* adlayer of acac on the Ni/Si-terminated NiSi(111) surface, 1.16 nm² cell, acac: acetylacetonate: rev-vdW-DF2 surface work function at 1.7 adsorbates/nm² 4.31 eV, average net Bader charge on each adsorbate at 1.7 nm^-2 -2.08 e, surface work function at 2.6 adsorbates/nm² 3.79 eV, average net Bader charge on each adsorbate at 2.6 nm^-2 -2.06 e, surface work function at 4.3 adsorbates/nm² 3.32 eV, average net Bader charge on each adsorbate at 4.3 nm^-2 -1.32 e
* the reaction CHC* → CH* + C* on Si-terminated ZrSi2(021) (axes c < a < b): harmonic transition-state theory on rev-vdW-DF2 (remark: this method missed its lab check on barriers) log10 of the forward rate constant in s⁻¹ at 200 °C 1.4, log10 of the forward rate constant in s⁻¹ at 300 °C 3.5, log10 of the forward rate constant in s⁻¹ at 400 °C 4.9, log₁₀(k_−1/s⁻¹), reverse step, per site with θ = 1 for each reacting adsorbate, T = 300 °C -3.0